Computed values

r2SCAN meta-GGA run on Ce3Y2ThN6 [C2/m] finished: DOS(EF) (with SOC) = 0.50 per eV per atom
r2SCAN meta-GGA run on tetragonal Nb2RhTa2 [I4/mmm] finished: DOS(EF) (with SOC) = 0.63 per eV per atom, E_coh (SOC) = 6.85 eV per atom
r2SCAN meta-GGA run on cubic As7Re3 [Im-3m] finished: DOS(EF) (with SOC) = 0.48 per eV per atom
r2SCAN meta-GGA run on tetragonal AlHf3Pd4 [P4/mmm] finished: DOS(EF) (with SOC) = 0.63 per eV per atom